Simulation summary

compound, symmetry, method, remark, result
calcium iron arsenide (CaFe2As2), P-3m1, HSE06 hybrid DFT, not the ground state; doubtful, E_form -0.59 eV per atom
CuAgMnSiTe4, I-4, HSE06 hybrid DFT, -, E_form -0.32 eV per atom
Mg-Gd-Y compound Mg10GdY, C2/m, MACE-MPA-0 (machine-learned potential), -, volume 24.8 Å³/atom
Ti-Ta compound Ti5Ta, P-62m, r2SCAN meta-GGA, -, E_form 0.06 eV per atom